{"compound": "MnSc2HfSe6", "space_group": "P31c", "method": "r2SCAN+rVV10", "formation energy [eV per atom]": -1.6}
{"compound": "wurtzite HgTe", "space_group": "P63mc", "method": "r2SCAN+rVV10", "formation energy [eV per atom]": -0.2, "measured": "HgTe (F-43m): formation enthalpy -33.9 kJ/mol (298 K)"}
{"compound": "InTaS4", "space_group": "P1", "method": "r2SCAN+rVV10", "formation energy [eV per atom]": -0.9}
{"compound": "CrSiTe3", "space_group": "R-3", "method": "r2SCAN+rVV10", "formation energy [eV per atom]": -0.3}
{"compound": "HfSbSiSe6", "space_group": "C2/m", "method": "r2SCAN+rVV10", "formation energy [eV per atom]": -0.7}
{"compound": "PdGaAlO5", "space_group": "Pnnm", "method": "DFT-r2SCAN", "formation energy [eV per atom]": -1.8}
{"compound": "BiSbSe3", "space_group": "R3m", "method": "r2SCAN+rVV10", "formation energy [eV per atom]": -0.3}
{"compound": "Sc2GeSe4", "space_group": "Fd-3m", "method": "r2SCAN+rVV10", "formation energy [eV per atom]": -1.4}